Simulation summary

a search for other structures (r2SCAN, from learned potentials' guesses) predicts that As1 Ta1 Te1 in Immm, No. 71 has a height above the crystal of the lowest other structure that a search finds of 28 meV per atom.